r2SCAN meta-GGA run on orthorhombic Ir₅NbHf₆ in Cmmm finished: colour CIELAB (L*) = 78, colour CIELAB (a*) = -1, colour CIELAB (b*) = 3, colour CIELAB (C*) = 3
r2SCAN+rVV10 run on orthorhombic IrLa₄Se₃ in Cmmm finished: colour CIELAB (L*) = 56, colour CIELAB (a*) = 2, colour CIELAB (b*) = -14, colour CIELAB (C*) = 14
r2SCAN meta-GGA run on hexagonal In₃AuAgIrY₃ in P6̄ finished: colour CIELAB (L*) = 77, colour CIELAB (a*) = 4, colour CIELAB (b*) = 4, colour CIELAB (C*) = 5
r2SCAN meta-GGA run on orthorhombic AlAg₃Mg₂ in Cmmm finished: colour CIELAB (L*) = 86, colour CIELAB (a*) = -1, colour CIELAB (b*) = -7, colour CIELAB (C*) = 7
r2SCAN+rVV10 run on tetragonal Bi₂Mg in P4/nmm finished: colour CIELAB (L*) = 83, colour CIELAB (a*) = 3, colour CIELAB (b*) = 4, colour CIELAB (C*) = 5
r2SCAN meta-GGA run on rhombohedral Al₅Zn₁₂Ca₂ in R3̄m finished: colour CIELAB (L*) = 89, colour CIELAB (a*) = 0.00, colour CIELAB (b*) = -1, colour CIELAB (C*) = 1
r2SCAN meta-GGA run on orthorhombic PdCaSrSi₃ in Fmmm finished: colour CIELAB (L*) = 68, colour CIELAB (a*) = 3, colour CIELAB (b*) = 1, colour CIELAB (C*) = 3
r2SCAN meta-GGA run on cubic RuNiMnSi in F4̄3m finished: colour CIELAB (L*) = 76, colour CIELAB (a*) = -1, colour CIELAB (b*) = 5, colour CIELAB (C*) = 5
r2SCAN meta-GGA run on YNiAl4Ge2 in R-3m finished: colour CIELAB (L*) = 77, colour CIELAB (a*) = -3, colour CIELAB (b*) = 2, colour CIELAB (C*) = 4
r2SCAN meta-GGA run on A15 AlMo₃ finished: colour CIELAB (L*) = 81, colour CIELAB (a*) = -1, colour CIELAB (b*) = 3, colour CIELAB (C*) = 3
r2SCAN meta-GGA run on tetragonal Ni₁₂TiGe₃ in P4/mmm finished: colour CIELAB (L*) = 84, colour CIELAB (a*) = 2, colour CIELAB (b*) = 5, colour CIELAB (C*) = 6
r2SCAN meta-GGA run on tetragonal RhNiP in P4/nmm finished: colour CIELAB (L*) = 77, colour CIELAB (a*) = -3, colour CIELAB (b*) = 6, colour CIELAB (C*) = 7
r2SCAN meta-GGA run on tetragonal Mn₄CrV₃ in P4/mmm finished: colour CIELAB (L*) = 74, colour CIELAB (a*) = 4, colour CIELAB (b*) = 1, colour CIELAB (C*) = 4
r2SCAN meta-GGA run on tetragonal Al₂Pd₉Sc in P4/mmm finished: colour CIELAB (L*) = 82, colour CIELAB (a*) = -4, colour CIELAB (b*) = -3, colour CIELAB (C*) = 5
r2SCAN meta-GGA run on trigonal Ga₂ZnSc₃ in P3̄m1 finished: colour CIELAB (L*) = 80, colour CIELAB (a*) = 1, colour CIELAB (b*) = 3, colour CIELAB (C*) = 3
r2SCAN meta-GGA run on tetragonal Rh₅La₂As₂ in P4/mmm finished: colour CIELAB (L*) = 78, colour CIELAB (a*) = 1, colour CIELAB (b*) = 7, colour CIELAB (C*) = 7
r2SCAN meta-GGA run on Ni3CuAl4 in P4/mmm finished: colour CIELAB (L*) = 77, colour CIELAB (a*) = -9, colour CIELAB (b*) = -2, colour CIELAB (C*) = 9
r2SCAN meta-GGA run on MgHf5Pd6 in Immm finished: colour CIELAB (L*) = 72, colour CIELAB (a*) = 5, colour CIELAB (b*) = 15, colour CIELAB (C*) = 16
r2SCAN+rVV10 run on SrSeBr in Cmce finished: colour CIELAB (L*) = 66, colour CIELAB (a*) = -1, colour CIELAB (b*) = 3, colour CIELAB (C*) = 3
r2SCAN meta-GGA run on cubic RuFe₂Ge in F4̄3m finished: colour CIELAB (L*) = 82, colour CIELAB (a*) = -1, colour CIELAB (b*) = 12, colour CIELAB (C*) = 12
r2SCAN meta-GGA run on SrMg2PtAu in I4mm finished: colour CIELAB (L*) = 85, colour CIELAB (a*) = -4, colour CIELAB (b*) = 15, colour CIELAB (C*) = 16
r2SCAN meta-GGA run on cubic RhCo₄Hf in F4̄3m finished: colour CIELAB (L*) = 79, colour CIELAB (a*) = 4, colour CIELAB (b*) = -2, colour CIELAB (C*) = 4
r2SCAN meta-GGA run on rhombohedral Sn₂Pd₂ZrSc in R3m finished: colour CIELAB (L*) = 73, colour CIELAB (a*) = -2, colour CIELAB (b*) = -5, colour CIELAB (C*) = 6
r2SCAN meta-GGA run on cubic GaZnYCa in F4̄3m finished: colour CIELAB (L*) = 79, colour CIELAB (a*) = -3, colour CIELAB (b*) = -5, colour CIELAB (C*) = 6